Simulation summary

The (N_O + H_i) complex in wurtzite zinc oxide (P6_3mc, No. 186) (net spin 1 μB at charge +1 and 0 μB at charge 0, in a metastable form at charge 0) was studied in DFT-HSE06 (remark: the carrier changes its orbital on the way; one vibration describes it poorly; from an extrapolated curve; such barriers missed their lab check, and real ones can be far lower), where its Marcus-theory energy barrier to electron capture, initial charge +1 equals 0.45 eV, its hole capture barrier Eb (classical, CCD, initial charge state q = 0) equals 0.04 eV and its Marcus-theory energy barrier to hole capture, initial charge 0 equals 0.05 eV.
An In atom (bonded to 5 O; 3.41 Å from the defect) at an O vacancy (charge 0; the missing O was bonded to 2 Ga and 1 Zn; nearest metals Ga at 1.3 Å, Zn at 1.9 Å, Ga at 2.7 Å, Zn at 2.8 Å and In at 3.4 Å) in amorphous In-Ga-Zn oxide (In:Ga:Zn = 2:1:2) was studied in DFT-r2SCAN (remark: such values missed their lab check, which had only other elements; a learned potential made the glass; includes a lasting rearrangement of the glass), where its ¹¹⁵In C_Q equals 127 MHz and its η (EFG) equals 0.36.